## wurtzite-type AlN with magnesium substituted on 25% and tantalum on 12.5% of the cation sites, (0001) film at -1% biaxial strain, one quasi-random Al30Mg12Ta6N48 cell, lowest unconstrained path found for polarization reversal in 48 formula units
r2SCAN+rVV10 results
remark: not checked against measurements
polarisation switching barrier: 64.9 meV per formula unit

## w-AlN:In with In at 8.33% of cation sites, (0001) film at -1% biaxial strain, one quasi-random Al44In4N48 cell, uniform polarization reversal through the layered hexagonal structure
DFT (PBEsol) results
remark: not checked against measurements
polarisation switching barrier: 516.1 meV per formula unit
energy of the switched state relative to the initial state, with the dopant sites unchanged: 0.0 meV per formula unit
ferroelectric polarization P_s along c, half of the total reversal 2P_s: 136.5 μC/cm²

## w-AlN:Sc with Sc at 25% of cation sites, filling adjacent (0001) cation layers successively, stress-free, Al36Sc12N48 cell, lowest unconstrained path found for polarization reversal in 48 formula units
r2SCAN+rVV10 results
remark: not checked against measurements
polarisation switching barrier: 69.1 meV per formula unit

## wurtzite AlN with Mg on 33.3% of the cation sites and Ta on 16.7% of the cation sites, stress-free, one quasi-random Al24Mg16Ta8N48 cell, lowest unconstrained path found for polarization reversal in 48 formula units
DFT (r2SCAN) results
remark: not checked against measurements; the saddle is unconfirmed
polarisation switching barrier: 14.4 meV per formula unit